reaction Ir(C2H4)2(acac)* → Ir(C2H4)2* + acac* on Ir(111) precovered with 5.6 NH per nm², 1.61 nm² cell, acac: acetylacetonate
functional: harmonic transition-state theory on RPBE//rev-vdW-DF2
remark: the layer has a lower arrangement that the search missed; the search may have missed a lower arrangement of the layer; may be too fast, as any rise to the separated fragments isn't counted
base-10 logarithm of the reaction probability per incident gas molecule at 300 °C, if not blocked by the layer: -26.4

surface reaction HCOOH(ads) → COOH(ads) + H(ads) on Cp-covered Ru(10-15) (1.8 Cp nm⁻²), periodic surface cell of 1.69 square nanometres
functional: harmonic transition-state theory on rev-vdW-DF2
remark: this method missed its lab check on clean surfaces' barriers; any barrier to entering the layer is left out; no saddle, as the path falls straight to the products
base-10 logarithm of the reaction probability per incident gas molecule at 300 °C, if not blocked by the layer: 0.0

reaction Mo((CH3)3CN)2(N(CH3)2)2* → Mo(CH3C(CH2)(CH3)N)((CH3)3CN)(N(CH3)2)2* + H* on Mo(321) precovered with 1.8 (CH3)3CN per nm², periodic surface cell of 1.67 square nanometres
functional: harmonic transition-state theory on optB88-vdW//rev-vdW-DF2
remark: the same calculation in rev-vdW-DF2 missed its lab check on clean surfaces' barriers; may be too fast, as any rise to the separated fragments isn't counted
base-10 logarithm of the reaction probability per incident gas molecule at 300 °C, if not blocked by the layer: 0.0

RhCl(PF3)2* → RhCl(PF3)* + PF3* on CO/Rh(211) (CO precoverage = 7.3 nm⁻²), periodic surface cell of 1.78 square nanometres
functional: harmonic transition-state theory on r2SCAN+rVV10//rev-vdW-DF2
remark: the same calculation in rev-vdW-DF2 missed its lab check on clean surfaces' barriers; the slab's lower magnetic state isn't used; may be too fast, as any rise to the separated fragments isn't counted
base-10 logarithm of the reaction probability per incident gas molecule at 300 °C, if not blocked by the layer: 0.0